First-principles data

r2SCAN run on a Si dangling bond (backed by two Ge and one Si) near the interface of HfO2/SiO2 on Si0.75Ge0.25(001) strained to Si, 0.6 Å into the Si0.75Ge0.25 from interface 4, the lower (001) face of Si0.75Ge0.25 against SiO2, total charge 0, reaction: Si-H + NH3 → Si-NH2 + H2 (remark: one path at one site in one model; the bonds that change differ from those named; an end point may not be fully relaxed; not checked against measurements) finished: initial-state energy relative to the isolated neutral passivated site and gas-phase NH3 = 0.55 eV